Computed values

trigonal Sn$_2$GeTe$_3$ (space group P$\bar{3}$m1), (11$\bar{2}$0) in-plane biaxial strain of -2% by PBE => atomic volume 30.2 Å³/atom